| Compound | Symmetry | Case | Functional | Result | experiment |
|---|---|---|---|---|---|
| rhombohedral MoCoSi4 | R-3m | - | GGA-PBEsol | mass density 5.292 g/cm3; avg. NN distance rNN 2.305 angstrom; a-axis lattice constant 3.617 angstrom; lattice parameter c 22.20 angstrom; average Mo-site bond length (8 nearest neighbors) 2.607 angstrom | - |
| cubic perovskite RbPbBr3 | - | - | r2SCAN meta-GGA | mass density 4.245 g/cm3; avg. NN distance rNN 3.209 angstrom; a-axis lattice constant 5.927 angstrom; average Rb-site bond length (12 nearest neighbors) 4.191 angstrom | - |
| CsCl-type SiCo | Pm-3m | - | GGA-PBE | mass density 6.697 g/cm3; avg. NN distance rNN 2.411 angstrom; a-axis lattice constant 2.784 angstrom; average Si-site bond length (8 nearest neighbors) 2.411 angstrom | SiCo (B20, P213): density 6.5 g/cm³ |
| rhombohedral RuNi3Si8 | R-3m | - | GGA-PBE | mass density 5.017 g/cm3; avg. NN distance rNN 2.361 angstrom; a-axis lattice constant 3.873 angstrom; lattice parameter c 38.36 angstrom; average Ru-site bond length (8 nearest neighbors) 2.425 angstrom | - |
| alpha-Ge3N4 | - | - | GGA-PBE | mass density 5.072 g/cm3; avg. NN distance rNN 1.852 angstrom; a-axis lattice constant 8.304 angstrom; lattice parameter c 6.006 angstrom; average Ge-site bond length (4 nearest neighbors) 1.859 angstrom | density 5.25 g/cm³ (α), a = 8.196, c = 5.93 Å (α) |
| cubic Cs4CdPb3Br12 | Im-3m | (001) in-plane biaxial strain of +1.2% | r2SCAN meta-GGA | mass density 4.549 g/cm3; avg. NN distance rNN 3.134 angstrom; smallest first-neighbour distance of cesium 4.145 angstrom; maximum distance from Cs to its first-shell neighbors 4.180 angstrom; relative change in the (001) interplanar spacing -0.452 % | - |
| orthorhombic InGaAlAs3 | Pmm2 | - | DFT-LDA | mass density 5.053 g/cm3; avg. NN distance rNN 2.461 angstrom | - |
| CsRbLu2Se4 | P-1 | P-1 order | GGA-PBE | mass density 5.933 g/cm3; avg. NN distance rNN 3.010 angstrom; a-axis lattice constant 8.361 angstrom; b-axis lattice constant 8.529 angstrom; lattice parameter c 11.06 angstrom | - |
| orthorhombic ZrWSi2 | Pmmm | - | GGA-PBEsol | mass density 8.728 g/cm3; avg. NN distance rNN 2.624 angstrom; a-axis lattice constant 3.476 angstrom; b-axis lattice constant 3.933 angstrom; lattice parameter c 4.610 angstrom; average W-site bond length (12 nearest neighbors) 2.847 angstrom | - |
| rhombohedral ordered Sc0.5Al0.5N | R-3m | - | GGA-PBEsol | mass density 4.268 g/cm3; avg. NN distance rNN 2.109 angstrom; a-axis lattice constant 3.030 angstrom; lattice parameter c 14.68 angstrom; average Al-site bond length (6 nearest neighbors) 2.083 angstrom | - |
| hexagonal ScCo3P2 | P6/mmm | - | GGA-PBE | mass density 6.316 g/cm3; avg. NN distance rNN 2.352 angstrom; a-axis lattice constant 5.012 angstrom; lattice parameter c 3.429 angstrom; average Sc-site bond length (18 nearest neighbors) 2.989 angstrom | - |
| orthorhombic ScY2Zn8In | Pmm2 | - | GGA-PBE | mass density 6.231 g/cm3; avg. NN distance rNN 2.704 angstrom; a-axis lattice constant 4.449 angstrom; b-axis lattice constant 6.710 angstrom; lattice parameter c 7.683 angstrom; average Sc-site bond length (14 nearest neighbors) 3.046 angstrom | - |
| GaSb | P4/mmm | - | r2SCAN meta-GGA | mass density 6.284 g/cm3; avg. NN distance rNN 2.696 angstrom; a-axis lattice constant 2.981 angstrom; lattice parameter c 11.38 angstrom; average Ga-site bond length (6 nearest neighbors) 2.886 angstrom | GaSb (F-43m): density 5.619 g/cm³ (single crystal, 293 K) |
| Li2InPb | Fm-3m | - | GGA-PBEsol | mass density 6.931 g/cm3; avg. NN distance rNN 2.968 angstrom; a-axis lattice constant 6.853 angstrom; average In-site bond length (8 nearest neighbors) 2.968 angstrom | - |
| trigonal TiO2 | P3221 | - | GGA-PBEsol | mass density 2.241 g/cm3; avg. NN distance rNN 1.810 angstrom; a-axis lattice constant 5.715 angstrom; lattice parameter c 6.279 angstrom; average Ti-site bond length (4 nearest neighbors) 1.810 angstrom | TiO2 (α): density 4.14 g/cm³ |
| Sn4Si3C | Pm | - | GGA-PBE | mass density 5.269 g/cm3; avg. NN distance rNN 2.310 angstrom; a-axis lattice constant 6.681 angstrom; b-axis lattice constant 3.196 angstrom; lattice parameter c 8.644 angstrom; β angle of the conventional unit cell 102.8 deg | - |